Computed values

- the transition state of the gas-phase oxidative addition Ru(Me-amd)2(CO) + N2H4 → Ru(Me-amd)2(NH2)2(CO), singlet path; Me-amd: N,N'-dimethylacetamidinate: ωB97X-D3(BJ) (remark: spin-contaminated) N-N distance (breaking bond) 1.97 Å, N-N Mayer bond order (breaking bond) 0.53, Ru-N distance (shorter forming bond) 2.14 Å, Ru-N Mayer bond order (shorter forming bond) 0.56, Ru-N distance (longer forming bond) 2.41 Å, Ru-N Mayer bond order (longer forming bond) 0.45